bare W(110) surface, band of the symmetric C-H stretch of CH3 bonded to Si (one mode per cell) at the reacting site after the step SiMe3(NMe2) → SiMe3* + NMe2*, computational cell 1.1 nm² in area
functional: r2SCAN+rVV10
remark: not checked against measurements; the product may have lower forms
IR band intensity per simulation cell (electric field along the surface normal): 13 km/mol

amorphous SiO$_{2}$ with 4.1 OH/nm², band of the antisymmetric deformation of CH3 bonded to N (2 modes per cell) at the reacting site after the step O-H* + (O)2Hf(NEtMe)2* → (O)3Hf(NEtMe)* + HNEtMe (earlier: Hf(NEtMe)4 binds at O-H and loses NEtMe as HNEtMe, then the grafted group loses NEtMe as HNEtMe to another O-H), computational cell 1.5 nm² in area
functional: GGA-PBEsol
remark: not checked against measurements; one small patch, and a learned potential made the glass; the product may have lower forms
IR band intensity per simulation cell (electric field along the surface normal): 2.8 km/mol

hydroxylated hexagonal La$_{2}$O$_{3}$(0001) with 10.0 × 10¹⁴ OH per cm², band of the O-H stretch of weakly hydrogen-bonded OH bonded to three La (the lower in wavenumber of 2 such; one mode per cell), computational cell 1.2 nm² in area
functional: rev-vdW-DF2
remark: not checked against measurements; one of several forms of this termination
IR band intensity per simulation cell (electric field along the surface normal): 6.0 km/mol

bare Mo(110) surface, band of the antisymmetric C-H stretch of CH3 bonded to N (2 modes per cell) at the reacting site after the step SiMe3(NMe2) → SiMe3* + NMe2*, computational cell 1.1 nm² in area
functional: r2SCAN+rVV10
remark: not checked against measurements; the product may have lower forms
IR band intensity per simulation cell (electric field along the surface normal): 3.2 km/mol